Calculated properties

| Formula | Symmetry | System | Functional | Result |
|---|---|---|---|---|
| beta-BiTaO4 | - | tantalum-site hafnium (site 2 of 2), sublattice concentration 1/4 | HSE06 | a-axis lattice constant 5.519 Å; b-axis lattice constant 7.736 Å; c-axis length 7.759 Å; average bond length at the dopant site (6 nearest neighbors) 2.090 Å; change in average atomic volume -0.974 % |
| Sc4RuInGa2 | R-3m | Hf substituting for Sc (14-fold site), 1 in 16 | WC | average DOS within approximately ±0.4 eV of the Fermi level 0.500 states/eV per atom |